Simulation summary

amorphous In-Ga-Zn-O (In:Ga:Zn = 4:1:1), O atom (bonded to 1 In and 2 Ga at 1.87 to 2.22 Å), pristine structure from quench run 6 by LAK on r2SCAN geometries (remark: such values missed their lab check; a learned potential made the glass) => ¹⁷O quadrupole coupling constant (C_Q) 4.85 MHz
amorphous In-Ga-Zn-O (In:Ga:Zn = 3:2:1), O atom (bonded to 2 In and 1 Ga; to 3 In and 1 Ga without the defect; 2.58 Å from the defect) at an O vacancy (charge +2; the missing O was bonded to 4 In; nearest metals In at 2.3 Å, In at 2.5 Å, In at 2.6 Å, In at 2.9 Å and In at 3.2 Å) by r²SCAN (remark: such values missed their lab check; a learned potential made the glass) => ¹⁷O quadrupole coupling constant (C_Q) 3.83 MHz, asymmetry parameter of the nuclear quadrupole interaction 0.36
low-density amorphous structure of InGaZnO₄ at 4.75 grams per cubic centimetre, O atom (bonded to 2 In and 2 Zn; 3.38 Å from the defect) at an O vacancy (charge +2; the missing O was bonded to 3 In and 1 Ga; nearest metals In at 2.0 Å, In at 2.2 Å, Ga at 2.4 Å, In at 2.8 Å and Zn at 3.6 Å) by r²SCAN (remark: such values missed their lab check; a learned potential made the glass; includes a lasting rearrangement of the glass) => ¹⁷O quadrupole coupling constant (C_Q) 3.62 MHz, asymmetry parameter of the nuclear quadrupole interaction 0.11
amorphous oxide of In and Zn in the atomic ratio 5:1, O atom (bonded to 3 In and 1 Zn at 1.92 to 2.22 Å), pristine structure from quench run 4 by r2SCAN with semicore states (remark: such values missed their lab check; a learned potential made the glass) => ¹⁷O quadrupole coupling constant (C_Q) -2.02 MHz
amorphous In-Ga-Zn-O (In:Ga:Zn = 1:4:1), O atom (bonded to 1 In, 1 Ga and 1 Zn; 3.03 Å from the defect) at an O vacancy (charge +2; the missing O was bonded to 3 Ga; nearest metals Ga at 1.7 Å, Ga at 2.3 Å, Ga at 2.3 Å, Ga at 3.4 Å and Ga at 3.6 Å) by LAK on r2SCAN geometries (remark: such values missed their lab check; a learned potential made the glass) => ¹⁷O quadrupole coupling constant (C_Q) 4.58 MHz
amorphous In-Ga-Zn-O (In:Ga:Zn = 1:3:6), O atom (bonded to 1 Ga and 2 Zn at 1.82 to 1.97 Å), pristine structure from quench run 6 by LAK on r2SCAN geometries (remark: such values missed their lab check; a learned potential made the glass; the sign means little, as η is near 1) => ¹⁷O quadrupole coupling constant (C_Q) -4.31 MHz
amorphous In-Ga-Zn-O (In:Ga:Zn = 2:1:3), O atom (bonded to 2 In, 1 Ga and 1 Zn at 1.98 to 2.25 Å), pristine structure from quench run 5 by r2SCAN with semicore states (remark: such values missed their lab check; a learned potential made the glass) => ¹⁷O quadrupole coupling constant (C_Q) -2.14 MHz
amorphous oxide of In and Ga in the atomic ratio 1:2, O atom (bonded to 2 In and 2 Ga at 1.91 to 2.48 Å), pristine structure from quench run 4 by r2SCAN with semicore states (remark: such values missed their lab check; a learned potential made the glass) => ¹⁷O quadrupole coupling constant (C_Q) 3.33 MHz
amorphous oxide of In and Ga in the atomic ratio 2:1, O atom (bonded to 3 Ga at 1.81 to 2.00 Å), pristine structure from quench run 6 by LAK on r2SCAN geometries (remark: such values missed their lab check; a learned potential made the glass) => ¹⁷O quadrupole coupling constant (C_Q) 4.88 MHz
amorphous oxide of In and Ga in the atomic ratio 1:5, O atom (bonded to 3 Ga at 1.88 to 1.91 Å), pristine structure from quench run 3 by LAK on r2SCAN geometries (remark: such values missed their lab check; a learned potential made the glass) => ¹⁷O quadrupole coupling constant (C_Q) 7.16 MHz
amorphous oxide of Ga and Zn in the atomic ratio 1:5, O atom (bonded to 4 Zn; 3.72 Å from the defect) at interstitial H (charge +1; as a hydroxyl; nearest metals Zn at 2.4 Å, Zn at 2.5 Å, Zn at 2.5 Å, Zn at 2.6 Å and Zn at 2.6 Å) by LAK on r2SCAN geometries (remark: such values missed their lab check; a learned potential made the glass) => ¹⁷O quadrupole coupling constant (C_Q) 1.92 MHz
amorphous oxide of Ga and Zn in the atomic ratio 1:1, O atom (bonded to 2 Ga and 1 Zn; 2.48 Å from the defect) at interstitial H (charge -1; as H on metal; nearest metals Zn at 1.6 Å, Ga at 1.8 Å, Zn at 2.4 Å, Ga at 3.0 Å and Zn at 3.1 Å) by r²SCAN (remark: such values missed their lab check; a learned potential made the glass; usually not the lowest form at this charge) => ¹⁷O quadrupole coupling constant (C_Q) 4.53 MHz, asymmetry parameter of the nuclear quadrupole interaction 0.64
amorphous oxide of Ga and Zn in the atomic ratio 2:1, O atom (bonded to 3 Ga at 1.81 to 2.13 Å), pristine structure from quench run 7 by r2SCAN with semicore states (remark: such values missed their lab check; a learned potential made the glass; the sign means little, as η is near 1) => ¹⁷O quadrupole coupling constant (C_Q) -3.92 MHz
amorphous oxide of Ga and Zn in the atomic ratio 1:2, O atom (bonded to 2 Ga and 2 Zn; to 2 Ga and 1 Zn without the defect; 2.85 Å from the defect) at an O vacancy (charge 0; the missing O was bonded to 1 Ga and 3 Zn; nearest metals Zn at 1.6 Å, Zn at 1.7 Å, Ga at 1.8 Å, Zn at 2.3 Å and Zn at 3.5 Å) by r²SCAN (remark: such values missed their lab check; a learned potential made the glass) => ¹⁷O quadrupole coupling constant (C_Q) 3.78 MHz, asymmetry parameter of the nuclear quadrupole interaction 0.53
amorphous oxide of In and Zn in the atomic ratio 2:1, O atom (bonded to 2 In and 2 Zn at 1.92 to 2.21 Å), pristine structure from quench run 3 by r2SCAN with semicore states (remark: such values missed their lab check; a learned potential made the glass) => ¹⁷O quadrupole coupling constant (C_Q) 1.60 MHz
amorphous In-Zn oxide (In:Zn = 1:2), O atom (bonded to 1 In and 2 Zn; to 1 In and 3 Zn without the defect; 2.81 Å from the defect) at an O vacancy holding one H (charge +1; as H on metal; the missing O was bonded to 1 In and 3 Zn; nearest metals Zn at 1.9 Å, Zn at 2.0 Å, In at 2.3 Å, Zn at 2.6 Å and Zn at 3.4 Å) by HSE06 on r2SCAN geometries (remark: such values missed their lab check; a learned potential made the glass) => ¹⁷O quadrupole coupling constant (C_Q) -1.80 MHz
amorphous oxide of In and Zn in the atomic ratio 1:1, O atom (bonded to 2 In and 2 Zn; to 1 In and 2 Zn without the defect; 3.68 Å from the defect) at interstitial H (charge +1; as a hydroxyl; nearest metals Zn at 2.5 Å, In at 2.6 Å, In at 2.6 Å, In at 2.7 Å and In at 3.1 Å) by r²SCAN (remark: such values missed their lab check; a learned potential made the glass; includes a lasting rearrangement of the glass) => ¹⁷O quadrupole coupling constant (C_Q) -2.24 MHz, asymmetry parameter of the nuclear quadrupole interaction 0.62
amorphous In-Zn oxide (In:Zn = 1:3), O atom (bonded to 2 In and 2 Zn at 1.92 to 2.23 Å), defect-free, quenched sample 7 by LAK on r2SCAN geometries (remark: such values missed their lab check; a learned potential made the glass) => ¹⁷O quadrupole coupling constant (C_Q) -1.68 MHz
amorphous oxide of Ga and Zn in the atomic ratio 5:1, O atom (bonded to 3 Ga; 3.89 Å from the defect) at an O vacancy (charge +2; the missing O was bonded to 3 Ga; nearest metals Ga at 1.5 Å, Ga at 2.0 Å, Ga at 2.8 Å, Ga at 3.0 Å and Ga at 3.4 Å) by r²SCAN (remark: such values missed their lab check; a learned potential made the glass) => ¹⁷O quadrupole coupling constant (C_Q) 5.11 MHz, asymmetry parameter of the nuclear quadrupole interaction 0.18
amorphous oxide of In and Ga in the atomic ratio 1:1, O atom (bonded to 3 Ga at 1.86 to 1.97 Å), pristine structure from quench run 6 by LAK on r2SCAN geometries (remark: such values missed their lab check; a learned potential made the glass) => ¹⁷O quadrupole coupling constant (C_Q) 4.92 MHz
amorphous In-Ga-Zn-O (In:Ga:Zn = 1:1:4), O atom (neighbours Zn at 1.93 Å (which has 4 O), Zn at 1.98 Å (4 O), Zn at 1.99 Å (4 O), In at 2.39 Å (5 O); 2.51 Å from the defect) at interstitial H (charge -1; as H on metal; nearest metals In at 1.8 Å, In at 2.1 Å, Zn at 2.2 Å, Zn at 2.4 Å and Zn at 3.2 Å) by LAK on r2SCAN geometries (remark: such values missed their lab check; a learned potential made the glass; usually not the lowest form at this charge) => ¹⁷O quadrupole coupling constant (C_Q) -1.78 MHz, asymmetry parameter of the nuclear quadrupole interaction 0.34
amorphous In-Ga-Zn-O (In:Ga:Zn = 2:3:1), O atom (bonded to 1 In and 2 Ga; 3.45 Å from the defect) at an O vacancy (charge 0; the missing O was bonded to 3 In; nearest metals In at 1.4 Å, In at 2.1 Å, In at 2.2 Å, Ga at 3.1 Å and Zn at 3.3 Å) by r²SCAN (remark: such values missed their lab check; a learned potential made the glass) => ¹⁷O quadrupole coupling constant (C_Q) 4.15 MHz, asymmetry parameter of the nuclear quadrupole interaction 0.89
amorphous oxide of In and Zn in the atomic ratio 1:5, O atom (neighbours Zn at 2.07 Å (which has 3 O), Zn at 2.11 Å (5 O), Zn at 2.11 Å (4 O), Zn at 2.14 Å (4 O), In at 2.24 Å (6 O); 2.58 Å from the defect) at an O vacancy (charge 0; the missing O was bonded to 4 Zn; nearest metals Zn at 1.7 Å, Zn at 1.7 Å, Zn at 1.8 Å, Zn at 2.4 Å and Zn at 3.2 Å) by r²SCAN (remark: such values missed their lab check; a learned potential made the glass) => ¹⁷O quadrupole coupling constant (C_Q) -1.75 MHz, asymmetry parameter of the nuclear quadrupole interaction 0.70
amorphous oxide of In and Ga in the atomic ratio 3:1, O atom (bonded to 3 In and 1 Ga; 3.79 Å from the defect) at interstitial H (charge -1; as H on metal; nearest metals Ga at 1.6 Å, In at 2.3 Å, In at 3.0 Å, Ga at 3.4 Å and In at 3.5 Å) by HSE06 on r2SCAN geometries (remark: such values missed their lab check; a learned potential made the glass; usually not the lowest form at this charge; includes a lasting rearrangement of the glass) => ¹⁷O quadrupole coupling constant (C_Q) -3.23 MHz
amorphous In-Ga-Zn-O (In:Ga:Zn = 1:2:1), O atom (bonded to 1 In and 2 Ga; 3.00 Å from the defect) at an O vacancy (charge 0; the missing O was bonded to 1 In and 2 Ga; nearest metals Ga at 1.5 Å, Ga at 1.6 Å, In at 2.3 Å, Zn at 2.9 Å and Zn at 2.9 Å) by LAK on r2SCAN geometries (remark: such values missed their lab check; a learned potential made the glass) => ¹⁷O quadrupole coupling constant (C_Q) 5.22 MHz
amorphous form of Ga₂O₃, O atom (bonded to 3 Ga; 3.12 Å from the defect) at an O vacancy (charge +2; the missing O was bonded to 3 Ga; nearest metals Ga at 2.1 Å, Ga at 2.2 Å, Ga at 3.0 Å, Ga at 3.1 Å and Ga at 3.3 Å) by LAK on r2SCAN geometries (remark: such values missed their lab check; a learned potential made the glass; the sign means little, as η is near 1) => ¹⁷O quadrupole coupling constant (C_Q) -4.42 MHz
amorphous In-Ga-Zn-O (In:Ga:Zn = 5:1:3), O atom (bonded to 4 In; 3.57 Å from the defect) at an O vacancy holding one H (charge -1; as H on metal; the missing O was bonded to 3 In and 1 Zn; nearest metals In at 2.0 Å, In at 2.0 Å, Zn at 2.3 Å, In at 2.5 Å and In at 3.7 Å) by HSE06 on r2SCAN geometries (remark: such values missed their lab check; a learned potential made the glass; it may ionize in a larger cell; metals trap two of the electrons, and in HSE06 such forms are almost never as stable as charge +1) => ¹⁷O quadrupole coupling constant (C_Q) 3.38 MHz
amorphous In-Ga-Zn-O (In:Ga:Zn = 2:1:2), O atom (bonded to 4 In at 2.16 to 2.21 Å), pristine structure from quench run 6 by r2SCAN with semicore states (remark: such values missed their lab check; a learned potential made the glass) => ¹⁷O quadrupole coupling constant (C_Q) 2.06 MHz
amorphous In-Ga-Zn-O (In:Ga:Zn = 10:1:1), O atom (bonded to 3 In and 1 Zn; 3.91 Å from the defect) at interstitial H (charge -1; as H on metal; nearest metals In at 1.9 Å, In at 2.1 Å, Ga at 2.3 Å, Ga at 2.6 Å and In at 2.8 Å) by LAK on r2SCAN geometries (remark: such values missed their lab check; a learned potential made the glass; usually not the lowest form at this charge) => ¹⁷O quadrupole coupling constant (C_Q) -2.45 MHz